Computed values

At the r2SCAN+rVV10 level, the reaction P-O + H2S → P-SH + H-O of one molecule with one P-O bond in PSG with a 1:8 P:Si atomic ratio (modeled as Si32P4O74) (unreacted molecule beside a typical bond of length 1.55 Å, where the P under attack has 4 O neighbors and the departing O has 1 P and 1 Si, at 152° to the bond) (remark: the glass is a bond-switching model) shows a distance between the attacked P and the leaving O of 1.55 angstrom, an internuclear distance r between the attacked phosphorus and the sulfur of the attacking molecule of 3.53 angstrom, a d(S_molecule–H_transferred) of 1.35 angstrom and a distance between the leaving-group oxygen and the transferring hydrogen of 5.23 angstrom.